1. Ag2GeTe3 (Imm2): r²SCAN+rVV10 density 6.03 g/cm3, energy relative to competing phases 21 meV per atom, cohesive energy of the solid 3.03 eV atom⁻¹, density of states at the Fermi energy 0.17 per eV per atom